Computed values

BiNbZr (space group Fmmm) | r2SCAN | elastic Debye temperature θ_D: 207.5 K
As4PSc5 (space group Immm) | PET-OMat-S (machine-learned potential) | elastic Debye temperature θ_D: 410.9 K
AgAlSTe (space group Cc) | r2SCAN | elastic Debye temperature θ_D: 227.1 K
C7Hf4Ta3 (space group C2/m) | PET-MAD-S 1.6 (machine-learned potential) | elastic Debye temperature θ_D: 494.7 K
GaIn3S2SeTe (space group Pm) | PBEsol | elastic Debye temperature θ_D: 209.0 K
Ge3NiPt2Ti3 (space group P3m1) | PBEsol | elastic Debye temperature θ_D: 362.0 K
Zr4Zn2In5 (space group P2/m) | r2SCAN | elastic Debye temperature θ_D: 328.2 K
BaIn3Mg (space group I-4m2) | r2SCAN | elastic Debye temperature θ_D: 236.9 K
Au2Ge2In2Mg3 (space group Cm) | MACE-MPA-0 (machine-learned potential) | elastic Debye temperature θ_D: 143.2 K
Li5Sc3 (space group Cmmm) | HSE06 | elastic Debye temperature θ_D: 303.4 K
Ba2O5RbTa (space group Immm) | PBEsol | elastic Debye temperature θ_D: 301.0 K
Re8Sc3U (space group P3m1) | MACE-MPA-0 (machine-learned potential) | elastic Debye temperature θ_D: 254.7 K
Pd5Sn (space group Cmme) | PBEsol | elastic Debye temperature θ_D: 284.1 K
Au3Bi2Sn (space group Fmmm) | r2SCAN | elastic Debye temperature θ_D: 131.0 K
Fr3LuS6Y2 (space group C2/m) | HSE06 | elastic Debye temperature θ_D: 232.6 K
GaInSSe (space group Pmn21) | r2SCAN (remark: doubtful: it relaxed to a cell whose proportions differ from the given one's by over 8%) | elastic Debye temperature θ_D: 212.2 K
YSc3O6 (space group Pmn21) | PBEsol | elastic Debye temperature θ_D: 541.2 K
HfNb2Sn2Zr (space group Fmm2) | PBEsol | elastic Debye temperature θ_D: 254.2 K
CdF8SiZn (space group Cm) | PET-MAD-S 1.6+D3(BJ) (machine-learned potential) | elastic Debye temperature θ_D: 348.6 K
C2N3Ti8 (space group C2/m) | PBEsol | elastic Debye temperature θ_D: 701.6 K
ZrAg5 (space group C2/m) | PBEsol | elastic Debye temperature θ_D: 252.6 K
AlAs2In3P2 (space group Fmm2) | PBEsol | elastic Debye temperature θ_D: 293.7 K
AgNi3Sn3 (space group Cm) | PBEsol | elastic Debye temperature θ_D: 273.1 K
Ca6MoO12W (space group R-3) | PET-MAD-S 1.6 (machine-learned potential) | elastic Debye temperature θ_D: 466.1 K